{"compound": "Hf₄InSn", "space_group": "P4/mcc", "system": "(101)-oriented surface, 6.5 Å thin film", "method": "HSE06", "remark": "doubtful: it includes the strain energy of another functional's geometry", "specific surface energy [J/m²]": 1.62}
{"compound": "ZrNbRu₂", "space_group": "P4/mmm", "system": "Zr-site Ti (Ti_Zr), 1 out of 8", "method": "HSE06", "DOS near E_F (about ±0.4 eV) [states/eV per atom]": 0.602}
{"compound": "ScPd₄As₂", "space_group": "P4₂/mnm", "system": "(001)-oriented surface, 8.0 Å thin film", "method": "PBEsol", "work function Φ [eV]": 4.77}
{"compound": "LaYO₃ (lanthanum yttrium oxide)", "space_group": "P6̄m2", "system": "neutral La vacancy (V_La), 30 atoms per supercell, pure elements as reference", "method": "MS-PBEl", "remark": "doubtful: it includes the strain energy of another functional's geometry", "E_form [eV]": 10.10}
{"compound": "VSiC2", "space_group": "P3m1", "system": "neutral C vacancy (site 1 of 6), 48-atom cell", "method": "HSE06", "DOS near E_F (about ±0.4 eV) [states/eV per atom]": 0.222}
{"compound": "Y₃Rh₂NiIn₃", "space_group": "P31m", "method": "rev-vdW-DF2", "DOS near E_F (about ±0.4 eV) [states/eV per atom]": 0.655}
{"compound": "CaSnP2O8", "space_group": "C2/m", "method": "r2SCAN+rVV10", "remark": "doubtful", "harmonic average of the effective mass of holes over crystal directions [m_0]": 1.958}
{"compound": "Cu₃InSe₄", "space_group": "I4̄2m", "method": "PBEsol", "atomic volume [Å^3/atom]": 21.7}
{"compound": "δ3-molybdenum mononitride", "system": "Mo-site Sc (Sc_Mo) (site 1 of 2), 1 out of 16", "method": "PBEsol", "DOS near E_F (about ±0.4 eV) [states/eV per atom]": 0.451}
{"compound": "Hf₂TiAl₃", "space_group": "P6₃/mmc", "system": "(101̄0)-oriented surface, 4.6 Å thin film", "method": "MACE-MPA-0 (machine-learned potential)", "specific surface energy [J/m²]": 1.57}
{"compound": "In₃Ga₄P₃As₄", "space_group": "R3m", "method": "r2SCANh", "calculated widest DOS gap near the Fermi level E_F [eV]": 0.799, "calculated HOMO-LUMO gap [eV]": 0.799}
{"compound": "Nb₄Si₃", "space_group": "I4/mmm", "method": "PBEsol", "DOS near E_F (about ±0.4 eV) [states/eV per atom]": 0.529}
{"compound": "K₂Li₂SSe", "space_group": "P4mm", "system": "S-site P (P_S), 1 out of 4", "method": "HISS", "calculated widest DOS gap near the Fermi level E_F [eV]": 1.733, "calculated HOMO-LUMO gap [eV]": 1.509, "net μ_spin per cell [μ_B]": 1, "maximum atom-resolved spin moment [μ_B]": 0.526}
{"compound": "AlB2-type zirconium diboride", "space_group": "P6/mmm", "system": "Zr-site La (La_Zr), 1 out of 8", "method": "LDA", "DOS near E_F (about ±0.4 eV) [states/eV per atom]": 0.131}
{"compound": "SrIn₂I₄", "space_group": "C2/m", "system": "(100)-oriented surface, 12.2 Å thin film", "method": "HSE06", "calculated E_g^dir [eV]": 3.278}
{"compound": "Ca₃Pd₄Al₄", "space_group": "I4̄2m", "system": "neutral antisite Al on the Pd sublattice (Al_Pd), 33-atom supercell", "method": "HSE06", "DOS near E_F (about ±0.4 eV) [states/eV per atom]": 0.361}
{"compound": "Ir₃NiSi₂", "space_group": "P4̄m2", "system": "neutral antisite Ir on the Si sublattice (Ir_Si), 24-atom supercell", "method": "r2SCAN", "DOS near E_F (about ±0.4 eV) [states/eV per atom]": 0.605}
{"compound": "CaIn₃Bi₂", "space_group": "C2/c", "method": "HSE06", "remark": "doubtful: it includes the strain energy of another functional's geometry", "formation energy from the elements [eV per atom]": -0.25}
{"compound": "Sr₂CuF₆", "space_group": "Cmce", "system": "neutral Cu vacancy (V_Cu), 36 atoms per supercell, pure elements as reference", "method": "SevenNet-0 (machine-learned potential)", "E_form [eV]": 3.72}
{"compound": "Ni₂AgSn", "system": "(100)-oriented film, t_film ≈ 9 Å, surface ∥ parent {0001}_hex, Sb replacing the outermost Sn", "method": "vdW-DF2", "DOS near E_F (about ±0.2 eV) [states/eV per atom]": 0.682}
{"compound": "Ti₃Ir", "space_group": "Fm3̄m", "method": "PET-OMAD-S (machine-learned potential)", "bulk modulus B [GPa]": 162}
{"compound": "YAlCO", "space_group": "P6₃mc", "system": "(112̄0)-oriented surface, 5.1 Å thin film", "method": "r2SCAN", "ionization potential [eV]": 3.48}
{"compound": "HfNiGe₂", "space_group": "P4/nmm", "system": "(100)-oriented surface, 9.5 Å thin film", "method": "HISS+SOC", "remark": "doubtful: it includes the strain energy of another functional's geometry", "specific surface energy [J/m²]": 1.88}
{"compound": "Y₇TaIr₆Au₂", "space_group": "I4/mmm", "system": "intermediate defect pair", "method": "r2SCAN", "DOS near E_F (about ±0.4 eV) [states/eV per atom]": 0.558}